{"formula": "aqueous equilibrium [Mn(OH)3(H2O)2]⁻ ⇌ [Mn(OH)4]²⁻ + H2O + H⁺", "xc": "PBE0-D3(BJ)/SMD//B3LYP-D4 with 12 explicit outer waters", "remark": "the same calculation in ωB97M-V/SMD missed its lab check; the method's mean absolute error on like measurements is 2.2 log units", "pKa value at 25 °C": 11.3}
{"formula": "gas-phase reaction LaCl2(OMe) → LaCl2 + OMe", "xc": "a collision-limit estimate on ωB97M(2)//PBE0-D3(BJ)", "remark": "not checked against measurements", "upper bound on log10(k∞/s⁻¹) at 200 °C": -36.3, "upper bound on log10(k∞/s⁻¹) at 300 °C": -26.8, "upper bound on log10(k∞/s⁻¹) at 400 °C": -20.2}
{"formula": "B4 ZnO", "case": "migration of the Sn interstitial, path: the lowest for long-range travel within one plane, charge +2", "xc": "PBEsol", "remark": "a rival form or path lies close; not checked against measurements", "lowest principal component of the activation elastic dipole tensor, transition state minus the orientation average of the ground state (positive if the crystal expands) [eV]": -4.4, "intermediate principal component of the activation elastic dipole, saddle point minus orientation-averaged ground state (positive if it expands the crystal) [eV]": -2.8, "max. principal value of the migration dipole tensor, transition state minus orientational average of the ground state (> 0 for expansion) [eV]": 1.1}
{"formula": "gas-phase reaction BCl2(O2CH) → BHCl2 + CO2", "xc": "CCSD(T)//PBE0-D3(BJ)", "remark": "not checked against measurements", "single-step barrier height in enthalpy at 298 K [kJ mol⁻¹]": 171.2}
{"formula": "4H-SiC", "sg": "P6₃mc, no. 186", "case": "Y_Si center, 4H polytype, quasicubic silicon site, -1 charge state, defect density 1 × 10²⁰ cm⁻³, without phonon-electron scattering, orientational average", "xc": "r2SCAN + T-matrix and Boltzmann transport", "remark": "this method missed its lab check on dopants that give free carriers", "phonon thermal conductivity at 300 K with the defect's mass mismatch but unchanged force constants [W/m·K]": 201}
{"formula": "cubic BAs", "sg": "F-43m, no. 216", "case": "Cuᵢ center, charge +1, defect conc. 1E20 cm-3, w/o free-carrier scattering", "xc": "r2SCAN + T-matrix and Boltzmann transport", "remark": "this method missed its lab check on dopants that give free carriers", "mean phonon scattering rate at 1.5 THz due solely to defect-induced IFC changes [ns⁻¹]": 0.11, "mean phonon scattering rate at 2 THz due solely to defect-induced IFC changes [ns⁻¹]": 0.39, "mean phonon scattering rate at 3 THz due solely to defect-induced IFC changes [ns⁻¹]": 2.8, "mean phonon scattering rate at 4 THz due solely to defect-induced IFC changes [ns⁻¹]": 17, "mean phonon scattering rate at 6 THz due solely to defect-induced IFC changes [ns⁻¹]": 46, "mean phonon scattering rate at 8 THz due solely to defect-induced IFC changes [ns⁻¹]": 66}
{"formula": "e + InFCl₂ → F + InCl₂+ + 2e (dissociative ionization, gas phase)", "xc": "PBE0-D3(BJ)//ωB97X-D3(BJ)", "remark": "not checked against measurements", "reaction threshold energy from thermochemistry at 0 K [eV]": 12.44}
{"formula": "amorphous InGaZnO4 of low density (4.75 g/cm³)", "case": "Ga atom (neighbours O at 1.82, 1.83 and 1.91 Å; nearest metal Zn at 2.96 Å; 1.91 Å from the defect) with the most spin in its sphere at an O vacancy (charge +1; the missing O was bonded to 1 In, 2 Ga and 1 Zn; nearest metals Ga at 1.9 Å, Ga at 2.1 Å, In at 2.3 Å, Zn at 2.5 Å and Ga at 2.9 Å)", "xc": "HSE06 on r2SCAN geometries", "remark": "a learned potential made the glass; this form is never the stable one in HSE06", "s-like net spin within the atom's PAW radius [electrons]": 0.124, "on-site p spin magnetisation within the PAW radius [electrons]": 0.103, "spin-up minus spin-down d occupation in the atom's PAW sphere [electrons]": 0.007}
{"formula": "non-crystalline SiO₂ with 1 mol of OH per 6 mol of Si (simulation cell Si₃₆O₇₅H₆)", "case": "reaction Si-OH + HCl → Si-Cl + H2O of one molecule with one Si-OH bond, at one 1.62 Å bond picked as typical, with the attacked Si bonded to 4 O, and the leaving O to 1 H and 1 Si at an angle of 122° to the bond, with the molecule beside it, before it reacts", "xc": "r2SCAN+rVV10", "remark": "the glass is a bond-switching model", "net Bader charge of the silicon atom under attack [e]": 3.26, "Bader charge q(O) of the leaving atom [e]": -1.48, "Bader charge on the Cl atom of the molecule [e]": -0.36, "atoms-in-molecules (AIM) net charge of the transferred hydrogen [e]": 0.36}
{"formula": "MgAg2In", "sg": "Fm-3m", "case": "r2SCAN structure", "xc": "PBEsol", "remark": "the lattice has imaginary phonons at 295 K in one or more functionals", "ballistic conductance per unit area across the (001) plane [×10¹⁵ S/m²]": 0.627, "ballistic conductance per unit area across the (110) plane [×10¹⁵ S/m²]": 0.615, "ballistic conductance per unit area across the (111) plane [×10¹⁵ S/m²]": 0.638}
{"formula": "amorphous Al2O3 with 7.2 F per nm²", "case": "reaction Al(acac)2* + F* + Hacac(g) → Al(acac)3* + HF(g) at a top Al atom (originally bonded to 2 O and 2 F), 1.11 nm² cell", "xc": "rev-vdW-DF2//r2SCAN+rVV10", "remark": "not checked against measurements; a state may be metastable; crowded by its periodic images; one patch of a glass that a learned potential made; the surface is metastable, as it has a lower form", "reaction energy of ligand uptake [eV]": 0.40}
{"formula": "non-crystalline In–Ga–Zn oxide with [In]:[Ga]:[Zn] = 1:2:1", "case": "O atom (of a hydroxyl; neighbours Ga at 2.07 Å (which has 5 O), In at 2.23 Å (6 O), In at 2.25 Å (5 O); H at 0.978 Å; 0.98 Å from the defect) at interstitial H (charge +1; as a hydroxyl; nearest metals Ga at 2.5 Å, In at 2.7 Å, Zn at 2.7 Å, In at 2.9 Å and Ga at 2.9 Å)", "xc": "r2SCAN ΔSCF", "remark": "a learned potential made the glass; without the cell's charged background, about 0.2 eV higher per unit of positive charge", "oxygen 1s core-level binding energy minus its mean value in the film without defects [eV]": 1.27}
{"formula": "GeCl₃⁻ + NCO dissociation channel of gas-phase GeCl₃(NCO)⁻", "xc": "ωB97M-V//ωB97X-D3(BJ)", "remark": "not checked against measurements", "dissociation energy D_0 [eV]": 1.91}
{"formula": "the reaction RhH(CO)3* → RhH(CO)2* + CO* on Rh(111)", "xc": "RPBE//rev-vdW-DF2", "activation energy from the adsorbed reactant [eV]": 0.26}
{"formula": "the gas-phase dissociation GeMe3Br → GeMe3 + Br", "xc": "ωB97M-V//ωB97X-D3(BJ)", "remark": "not checked against measurements", "BDE(0 K) [eV]": 3.82}
{"formula": "N dangling-bond defect (two Si back bonds) near the nitrogen-incorporated SiO₂/Si(110) interface", "case": "in the silicon, 0.2 Å away from interface 2", "xc": "HISS", "remark": "one site in one model; the defect moves or rebonds away from this site; the same calculation in HSE06 failed its lab check", "Fermi energy relative to the Si VBM at which charge states +1 and 0 are equally stable [eV]": 0.67}
{"formula": "gas-phase MoO₂Br₂···Si(NH₂)(OSiH₃)₃ prereaction complex leading to MoO(NHSi(OSiH₃)₃)(OH)Br₂", "case": "singlet; second reactant: a molecular model of an amino group on oxide; surface modeled: silicon oxynitride", "xc": "ωB97M-V//ωB97X-D3(BJ)", "remark": "not checked against measurements", "relative enthalpy ΔH at 298 K (isolated reactants taken as zero) [kJ mol⁻¹]": -84.5}
{"formula": "glassy Ga₂O₃", "case": "Ga atom (neighbours O at 1.81, 1.85, 1.85 and 1.87 Å; nearest metal Ga at 2.90 Å; 4.75 Å from the defect) at an O vacancy holding one H (charge 0; as H on metal; the missing O was bonded to 3 Ga; nearest metals Ga at 1.7 Å, Ga at 1.8 Å, Ga at 2.1 Å, Ga at 3.4 Å and Ga at 3.4 Å)", "xc": "LAK on r2SCAN geometries", "remark": "a learned potential made the glass; this form is never the stable one in HSE06", "s-like net spin within the atom's PAW radius [electrons]": 0.002, "on-site p spin magnetisation within the PAW radius [electrons]": 0.003, "spin-up minus spin-down d occupation in the atom's PAW sphere [electrons]": 0.001}
{"formula": "amorphous HfO₂ with 6.7 OH per 100 Å² of surface", "case": "reaction O-H* + HfCp(NMe2)3 → O-Hf(C5H5)(NMe2)2* + HNMe2 (HfCp(NMe2)3 = (cyclopentadienyl)tris(dimethylamido)hafnium) at a full inhibitor layer of trimethoxy(propyl)silane (bound by Si(nPr)(OMe)3 + H* → SiC5H13O2* + CH4O; 2.5 per nm²), less one molecule per cell,, in-plane cell area 1.19 nm², pressure of the gas 10 Pa", "xc": "transition-state theory on ωB97M-V//r2SCAN+rVV10", "remark": "not checked against measurements; one patch of a glass that a learned potential made; with estimated vibrations", "log10(net TOF / s⁻¹) at 150 °C, without competing reactions": -10.3, "log10(net TOF / s⁻¹) at 250 °C, without competing reactions": -9.3, "log10(net TOF / s⁻¹) at 350 °C, without competing reactions": -8.7}
{"formula": "lanthanum- and aluminum-doped Pca2_1 HfO₂ with the two dopants on 3.12% and 3.12% of the cation sites respectively and 1.56% of the O sites vacant for charge compensation", "case": "zero external stress, one special quasi-random Hf₃₀LaAlO₆₃ cell, domain-wall-free switching with interchange of the spacer and polar layers", "xc": "HSE06 on r2SCAN+rVV10 geometries", "remark": "another path to the same state is lower", "calculated E_gap (at the transition state) [eV]": 5.06}
{"formula": "gas-phase dissociative ionization e⁻ + GaH(NMe2) → GaH + NMe2⁺ + 2 e⁻", "xc": "B2GP-PLYP-D3(BJ)//ωB97X-D3(BJ)", "remark": "not checked against measurements; a ground state's spin is unsure; the ion is taken intact, though it has a lower isomer", "reaction threshold energy from thermochemistry at 0 K [eV]": 10.55}
{"formula": "isolated system of one neutral palladium atom and one neutral cesium atom", "case": "spin-polarized (unrestricted), lowest state found", "xc": "scalar-relativistic r2SCAN", "⟨S²⟩ value at R = 1.4 Å": 0.75, "⟨S²⟩ value at R = 1.5 Å": 0.75, "⟨S²⟩ value at R = 1.6 Å": 0.75, "⟨S²⟩ value at R = 1.8 Å": 0.75, "⟨S²⟩ value at R = 2 Å": 0.75, "⟨S²⟩ value at R = 2.2 Å": 0.75}
{"formula": "amorphous In-Ga-Zn oxide (In:Ga:Zn = 1:3:6)", "case": "Zn atom (neighbours O at 1.90, 1.92, 1.96 and 2.40 Å; nearest metal Ga at 2.96 Å; 4.17 Å from the defect) at an O vacancy holding one H (charge 0; as H on metal; the missing O was bonded to 2 Ga and 1 Zn; nearest metals Ga at 1.8 Å, Zn at 2.0 Å, Ga at 2.4 Å, Zn at 2.5 Å and Zn at 3.1 Å)", "xc": "HSE06 on r2SCAN geometries", "remark": "not checked against measurements; a learned potential made the glass; it may ionize in a larger cell; the isotropic part lacks core polarization; this form is never the stable one in HSE06", "contact hyperfine coupling to the Zn-67 nucleus [MHz]": 13.9, "smallest-magnitude principal value of the ⁶⁷Zn hyperfine tensor [MHz]": 13.2, "principal ⁶⁷Zn hyperfine coupling constant of intermediate magnitude [MHz]": 13.4, "largest-magnitude principal value of the ⁶⁷Zn hyperfine tensor [MHz]": 15.2}
{"formula": "the gas-phase dissociative ionization e⁻ + ZrMe3 → ZrMe2⁺ + CH3 + 2 e⁻", "xc": "ωB97M-V//ωB97X-D3(BJ)", "remark": "not checked against measurements", "reaction threshold energy from thermochemistry at 0 K [eV]": 9.34}